First-principles data

We ran r2SCAN on FeAl2 (Cm, monoclinic) (NSP calculation) and found that its crystal density is 4.86 g/cm^3 and its atomisation energy per atom is 4.15 eV per atom.

When Y5Ge2O12 (C2/m, monoclinic) is calculated with r2SCAN, the max. atomic moment is 0.13 μ_B, the saturation magnetic polarisation Js is 0.05 T, the absolute value of the spin polarization at EF is 99 % and the energy of the lowest non-ferromagnetic order relative to the ferromagnetic state is 6 meV per magnetic atom.